HSE06-D3(BJ)//r2SCAN+rVV10 gives a neutral Te atom on As's site in clean GaAs (110) facet (1.35 nm² cell) (remark: r2SCAN+rVV10 missed its lab check; its electronic state is in doubt; may include the trapping of the dopant's carrier) an E(top layer) − E(layer 6) of -1.07 eV, a 6th-to-2nd-layer segregation energy, negative when segregation is favoured of -0.39 eV, a segregation energy from the sixth atomic layer to the third atomic layer, negative if favourable of -0.37 eV and a fourth-layer segregation energy, referenced to the sixth layer, negative if favourable of -0.22 eV.